Simulation summary

Calculations on Mg-Zr co-doped h-BN-like GaN (8.33% Mg, 8.33% Zr of cation sites), constrained to be planar (on a wurtzite-phase (0001) template at -2% epitaxial strain, single quasirandom Ga₄₀Mg₄Zr₄N₄₈ supercell) with r²SCAN+rVV10 yield an average QTAIM atomic charge of Ga of 1.68 e, an average QTAIM atomic charge of Mg of 1.70 e, an average QTAIM atomic charge of Zr of 2.32 e and an average QTAIM atomic charge of N of -1.73 e. Calculations on rs-GaN with 4.17 cation% Sr and 4.17 cation% Ge (fully relaxed, single Ga₄₄Sr₂Ge₂N₄₈ SQS) with r²SCAN+rVV10 yield an average QTAIM atomic charge of Ga of 1.73 e, an average QTAIM atomic charge of Ge of 2.09 e, an average QTAIM atomic charge of Sr of 1.42 e and an average QTAIM atomic charge of N of -1.74 e. Calculations on monoclinic (P21/c) Hf0.25Zr0.75O2 with Ga on 6.25% of the cation sites and compensating vacancies on 1.56% of the O sites (stress-free, one quasi-random Zr23Hf7Ga2O63 cell) with r²SCAN+rVV10 yield an average QTAIM atomic charge of Ga of 2.00 e, an average QTAIM atomic charge of Zr of 2.68 e, an average QTAIM atomic charge of Hf of 2.72 e and an average QTAIM atomic charge of O of -1.34 e. Calculations on Ga-doped antipolar orthorhombic Pbca ZrO₂ with 6.25% Ga on the cation sites and 1.56% charge-compensating O vacancies on the O sites (lattice-matched to the polar phase's (001) plane under +1% biaxial strain, own minimum-energy orientation, cation disorder from a single Zr₃₀Ga₂O₆₃ SQS) with r²SCAN+rVV10 yield an average QTAIM atomic charge of Ga of 2.00 e, an average QTAIM atomic charge of Zr of 2.69 e and an average QTAIM atomic charge of O of -1.34 e. Calculations on Sr/Ti co-substituted wurtzite GaN with cation-site fractions of 25% Sr and 25% Ti (fully relaxed, single Ga₂₄Sr₁₂Ti₁₂N₄₈ SQS) with r²SCAN+rVV10 yield an average QTAIM atomic charge of Ga of 1.61 e, an average QTAIM atomic charge of Sr of 1.45 e, an average QTAIM atomic charge of Ti of 1.98 e and an average QTAIM atomic charge of N of -1.67 e. Calculations on rock salt GaN with Li on 4.17% of the cation sites and Ta on 4.17% of the cation sites (stress-free, one quasi-random Ga44Li2Ta2N48 cell) with r²SCAN+rVV10 yield an average QTAIM atomic charge of Ga of 1.75 e, an average QTAIM atomic charge of Ta of 2.67 e, an average QTAIM atomic charge of Li of 0.89 e and an average QTAIM atomic charge of N of -1.76 e.